DFT results

Ba2Pd4GeAs3 [P-4m2] was studied in r²SCAN, where its volume-specific absorption cross-section σ_abs/V of a small sphere in H₂O (400–700 nm) equals 30 μm²/μm³ and its volume-specific absorption cross-section σ_abs/V of a small sphere in H₂O (700–1350 nm) equals 6.9 μm²/μm³.
Y₄CuTeSe₂ [P2/m, no. 10] was studied in r2SCAN+rVV10, where its volume-specific absorption cross-section σ_abs/V of a small sphere in H₂O (400–700 nm) equals 24 μm²/μm³ and its volume-specific absorption cross-section σ_abs/V of a small sphere in H₂O (700–1350 nm) equals 11 μm²/μm³.
Within r²SCAN, ScCu₂Al₂ [I4/mmm, no. 139] is found to have a volume-specific absorption cross-section σ_abs/V of a small sphere in H₂O (400–700 nm) of 18 μm²/μm³ and a volume-specific absorption cross-section σ_abs/V of a small sphere in H₂O (700–1350 nm) of 6.0 μm²/μm³.
Within r2SCAN+rVV10, Ni₂IrTe₆ [P3̄1m, no. 162] is found to have a volume-specific absorption cross-section σ_abs/V of a small sphere in H₂O (400–700 nm) of 17 μm²/μm³ and a volume-specific absorption cross-section σ_abs/V of a small sphere in H₂O (700–1350 nm) of 5.1 μm²/μm³.
Hf4AuGaN2 [P-6m2] was studied in r²SCAN, where its volume-specific absorption cross-section σ_abs/V of a small sphere in H₂O (400–700 nm) equals 16 μm²/μm³ and its volume-specific absorption cross-section σ_abs/V of a small sphere in H₂O (700–1350 nm) equals 4.4 μm²/μm³.
CuAgZn₃ [Pnma, no. 62] was studied in r²SCAN, where its volume-specific absorption cross-section σ_abs/V of a small sphere in H₂O (400–700 nm) equals 13 μm²/μm³ and its volume-specific absorption cross-section σ_abs/V of a small sphere in H₂O (700–1350 nm) equals 3.0 μm²/μm³.
HoIn [Pm-3m] was studied in r²SCAN, where its volume-specific absorption cross-section σ_abs/V of a small sphere in H₂O (400–700 nm) equals 13 μm²/μm³ and its volume-specific absorption cross-section σ_abs/V of a small sphere in H₂O (700–1350 nm) equals 3.5 μm²/μm³.
ordered Mg₀.₇Zn₀.₃ [C2/m, no. 12] was studied in r²SCAN, where its volume-specific absorption cross-section σ_abs/V of a small sphere in H₂O (400–700 nm) equals 5.9 μm²/μm³ and its volume-specific absorption cross-section σ_abs/V of a small sphere in H₂O (700–1350 nm) equals 1.6 μm²/μm³.
Pt3Cu3Ga2 [Pmmm] was studied in r²SCAN, where its volume-specific absorption cross-section σ_abs/V of a small sphere in H₂O (400–700 nm) equals 16 μm²/μm³ and its volume-specific absorption cross-section σ_abs/V of a small sphere in H₂O (700–1350 nm) equals 4.3 μm²/μm³.
Within r²SCAN, La3Ni2Ir7 [R-3m] is found to have a volume-specific absorption cross-section σ_abs/V of a small sphere in H₂O (400–700 nm) of 12 μm²/μm³ and a volume-specific absorption cross-section σ_abs/V of a small sphere in H₂O (700–1350 nm) of 2.9 μm²/μm³.
Within r²SCAN, YPdCu4 [F-43m] is found to have a volume-specific absorption cross-section σ_abs/V of a small sphere in H₂O (400–700 nm) of 19 μm²/μm³ and a volume-specific absorption cross-section σ_abs/V of a small sphere in H₂O (700–1350 nm) of 6.4 μm²/μm³.
Within r²SCAN, Rh6PtZn [C2/m] is found to have a volume-specific absorption cross-section σ_abs/V of a small sphere in H₂O (400–700 nm) of 7.9 μm²/μm³ and a volume-specific absorption cross-section σ_abs/V of a small sphere in H₂O (700–1350 nm) of 1.5 μm²/μm³.